Computed values

When a substitutional Sn impurity at the vanadium site in corundum vanadium sesquioxide (1 in 16) is calculated with PBEsol (remark: doubtful), the a-axis lattice constant is 4.838 angstrom, the unit-cell parameter c is 14.24 angstrom, the mean dopant–neighbour distance over the 6 closest atoms is 2.061 angstrom and the atomic volume change ΔΩ/Ω_0 is 2.719 %.